Computed values

H diffusion along the Σ13 (31-40)[0001] symmetric tilt grain boundary in hcp Ru | DFT (PBEsol) (remark: the same calculation in r2SCAN missed its lab check) | E_segr vs the solute in its ground-state site in bulk Ru (<0 = bound): -0.21 eV
B diffusion along the coincidence interface of Ru(0001) with Ti-terminated TiN(111), matched at 16:13 surface cells, rotated by 13.9°, TiN strained by 0.3% and 0.3% | DFT (r2SCAN) (remark: this method missed its lab check; an idealized interface) | E_segr vs the solute in its ground-state site in bulk Ru (<0 = bound): -1.11 eV